Simulation summary

cubic K₃BaNb₄O₁₂ (Im3̄m), (310)-oriented surface by r²SCAN+rVV10 => surface energy σ 1.38 J m-2
hexagonal NaCd₂ (P6/mmm), (101̄2)-oriented surface by PBEsol => surface energy σ 0.45 J m-2
rhombohedral TlLaTe₂ (R3̄m), (101̄7)-oriented surface by r²SCAN+rVV10 => surface energy σ 0.41 J m-2
rock-salt RbBr (Fm-3m), (210) surface by r2SCAN => surface energy σ 0.19 J m-2
tetragonal RuRh₈ (I4/mmm), (211)-oriented surface by r2SCAN => surface energy σ 2.63 J m-2
hexagonal TaGeH (P6̄m2), (112̄3)-oriented surface by r2SCAN => surface energy σ 1.98 J m-2
rhombohedral Li₄YAs₂ (R3̄m), (101̄1)-oriented surface by PBEsol => surface energy σ 0.75 J m-2
BaAg2F4 (Pnma), (102) surface by r2SCAN => surface energy σ 0.46 J m-2
AgMg2InS4 (Cm), (100) surface by r2SCAN (remark: may be polar) => surface energy σ 0.57 J m-2
monoclinic LiSm₂OsO₆ (P2₁/c), (113̄)-oriented surface by r2SCAN => surface energy σ 1.30 J m-2
UNi8 (I4/mmm), (301) surface, no spin by r2SCAN => surface energy σ 1.92 J m-2
tetragonal Fe3B (I-4), (110) surface by r2SCAN => surface energy σ 2.34 J m-2